Calculations on the point defect C_S in Zn4SeS3 in P-43m, no. 215 (alloy with an ordered atomic arrangement) with DFT-r2SCAN (remark: this charge state isn't settled) yield a shortest C–S separation, defect charge +2 of 1.72 Å and a distance of the C atom from the lattice site, charge +2 of 1.20 Å.